Computed values

We ran r2SCAN on CoCu2Sn2 in P-6m2 and found that its mean density of states in a window of roughly ±0.2 eV centred on E$_F$ is 0.356 states/eV per atom.